DFT results

According to LAK ΔSCF on r2SCAN geometries, a Ga atom (neighbours O at 1.85, 1.86 and 1.88 Å; H at 1.55 Å; nearest metal Zn at 2.98 Å; 1.55 Å from the defect) at interstitial H (charge -1; as H on metal; nearest metals Ga at 1.5 Å, Zn at 2.0 Å, Ga at 3.0 Å, Ga at 3.3 Å and Ga at 3.3 Å) in amorphous gallium-zinc oxide (5:1 Ga:Zn) (remark: not checked against measurements; a learned potential made the glass; usually not the lowest form at this charge; includes a lasting rearrangement of the glass; without the cell's charged background, about 0.2 eV higher per unit of positive charge) has a Ga 2p core-level shift (CLS) from the mean Ga binding energy in the pristine film of -0.07 eV.